Computed values

Compound, Symmetry, Case, Theory, Remark, Result
Mg₈N₄H₃F, "R3̄m, no. 166", -, DFT (PBEsol), -, onset of strong absorption (10 per μm) 3.020 eV; reflectance at 589 nm 18.89 %; refractive index at 589 nm 2.533; extinction coefficient at 589 nm 0.102; refractive index at 193 nm 1.841; extinction coefficient at 193 nm 1.570
Nb₂MoGa₂(100), "P4/mbm, no. 127", 6.7 Å film, HISS, -, density of states within about 0.2 eV of the Fermi level 0.586 states/eV per atom
K₂PbCr₂O₈, "R3̄m, no. 166", "neutral lead-on-chromium antisite, 26-atom cell", r2SCAN meta-GGA, doubtful: the cell's symmetry or starting geometry may have kept it from a lower structure, theoretical widest gap near the Fermi level 1.582 eV; theoretical gap between filled and empty levels 0.000 eV
PdNi2Al3, P4/mmm, "(110) surface, 6.2 Å film", r2SCAN meta-GGA, -, work function 4.81 eV
SrCaAgBi, F-43m, "Cd substituting for Ag, 1 in 8", HSE06 hybrid DFT, doubtful, net spin moment of the cell 1 μB
ScZrN₂(110), "P4/mmm, no. 123", 9.0 Å film, r2SCAN meta-GGA, -, theoretical band gap 0.00 eV
Al3BP2As2, Pmm2, "neutral B vacancy, 72-atom cell", DSH, -, theoretical widest gap near the Fermi level 0.987 eV; net spin moment of the cell 1 μB; largest spin moment on one atom 0.164 μB
Zr₂S₃, "C2/m, no. 12", "neutral vacant zirconium site (site 1 of 3), 30-atom cell", HSE12, -, density of states within about 0.4 eV of the Fermi level 0.289 states/eV per atom
KMgTlSiTe₄, "I222, no. 23", -, B1WC, -, theoretical widest gap near the Fermi level 2.443 eV; theoretical gap between filled and empty levels 2.443 eV
SrAuBi₂, -, "(100) surface slab, about 7 Å thick (on the ordered crystal's own axes), with Ba for the outermost Sr", DFT (PBEsol), -, work function 3.17 eV
C14 CeOs₂(101̄0), "P6₃/mmc, no. 194", 9.2 Å film, r2SCAN meta-GGA, -, work function 3.02 eV
CoNiSi₄(100), "Pmmn, no. 59", 5.6 Å film, DFT (PBEsol), doubtful, density of states within about 0.2 eV of the Fermi level 0.493 states/eV per atom
MgAu2Bi, P4/mmm, "(110) surface, 9.7 Å film", HSE12s, -, theoretical band gap 0.00 eV
HfNb2CN2, I4mm, "(110) surface, 8.9 Å film", r2SCAN+SOC, doubtful: it includes the strain energy of another functional's geometry, surface energy 1.57 J/m²
CoPdAu₂In, "P3m1, no. 156", "neutral vacant indium site, 30-atom cell", DFT (PBEsol), -, density of states within about 0.4 eV of the Fermi level 0.980 states/eV per atom; spin polarisation near the Fermi level 2.25 %; net spin moment of the cell 0.251 μB; largest spin moment on one atom 1.905 μB
Mg₂HgSe₃, "Cc, no. 9", -, r2SCAN meta-GGA, -, mean electron mass 0.18 electron masses
Sr₂Rh₅Sb₄, "Fmmm, no. 69", "germanium-for-antimony substitution, 1 in 12", SevenNet-0 (machine-learned potential), -, substitution energy -0.42 eV
WGaSe₄, "C2/m, no. 12", -, DFT (PBEsol), -, shear modulus (Hill average) 28.02 GPa; Young's modulus (Hill average) 73.64 GPa; highest zone-centre vibration of the computed cell 281.2 cm⁻¹; Poisson's ratio (Hill average) 0.314; longitudinal speed of sound in a polycrystal 3.718 km/s; transverse speed of sound in a polycrystal 1.936 km/s
Sn₃GeSi₁₀, "Cm, no. 8", "bismuth-for-silicon substitution (site 9 of 10), 1 in 50", DFT (PBEsol), -, density of states within about 0.4 eV of the Fermi level 0.156 states/eV per atom
Cd₃Se₂Te, "P31m, no. 157", "aluminum-for-cadmium substitution (next to 4 Se), 1 in 18", DFT (PBEsol), -, theoretical widest gap near the Fermi level 0.326 eV; theoretical gap between filled and empty levels 0.000 eV
Ba₂BiNbO₆, "C2/c, no. 15", "germanium-for-bismuth substitution, 1 in 4", r2SCAN+rVV10, -, net spin moment of the cell 1 μB; largest spin moment on one atom 0.148 μB
Hf2ZrCN2, Immm, "(010) surface, 11.4 Å film", DFT (PBEsol), -, work function 2.64 eV
Ag₅Al₃, "Cm, no. 8", "neutral vacant silver site (site 1 of 4), 32-atom cell", DFT (PBEsol), -, density of states within about 0.4 eV of the Fermi level 0.268 states/eV per atom
ZnAlSbTe(112̄0), "R3m, no. 160", 6.5 Å film, DFT (PBEsol), -, surface energy 0.51 J/m²
Pt₂AuZn₆(010), "C2/m, no. 12", 7.6 Å film, SG4, -, theoretical band gap 0.00 eV
FeCo₃Al₂, "P4/mmm, no. 123", "neutral aluminum-on-iron antisite, 24-atom cell", HSE06 hybrid DFT, -, density of states within about 0.4 eV of the Fermi level 0.197 states/eV per atom; spin polarisation near the Fermi level 20.58 %; net spin moment of the cell 17.73 μB; largest spin moment on one atom 3.260 μB
paramontroseite VO₂(100), -, 18.5 Å film, r2SCAN meta-GGA, -, density of states within about 0.2 eV of the Fermi level 0.293 states/eV per atom; spin polarisation near the Fermi level 100 %; largest spin moment on one atom 1.000 μB
Ni₂Al₉, "P2₁/c, no. 14", "mercury-for-aluminum substitution (site 5 of 5), 1 in 36", DFT-LDA, doubtful: it includes the strain energy of another functional's geometry, substitution energy 0.53 eV
PdCuAl2, Fm-3m, -, optB88-vdW, -, density of states within about 0.4 eV of the Fermi level 0.201 states/eV per atom
Sn2ZnO3, Pmmn, "sheet, 2 layers", HSE06+D3, -, mean distance to the nearest neighbour 2.052 Å; height between the outermost atoms 7.480 Å; mean spacing of the layers 5.032 Å
AsP3, -, "Se substituting for As in a sheet, 1 in 12", r2SCAN meta-GGA, -, net spin moment of the cell 1 μB; largest spin moment on one atom 0.369 μB
MnCoGa₂, "I4/mmm, no. 139", -, DFT (PBEsol), -, lattice constant a 3.856 Å; lattice constant c 6.579 Å